DFT results

With r2SCAN+rVV10, we obtain for the 180° DW parallel to (10$\bar{1}$0) in R3c LiNbO$_{3}$ (X-wall, -1% biaxial strain in the basal plane) a mean bond length of Li (inside a domain) of 2.111 Å, a mean bond length of Nb (inside a domain) of 2.001 Å, a mean bond length of Li (at the wall) of 2.130 Å, a mean bond length of Nb (at the wall) of 1.989 Å, a mean bond length of Li (at the moving wall's transition state) of 2.115 Å and a mean bond length of Nb (at the moving wall's transition state) of 1.988 Å.